Calculations on orthorhombic Fe5Pt4Pd [No. 47] with AM05 yield a magnetic moment of 1.61 μB per atom.
With PBEsol+SOC, we obtain for Co4IrAl5 [P4/mmm] (remark: doubtful) a magnetic moment of 0.01 μB per atom.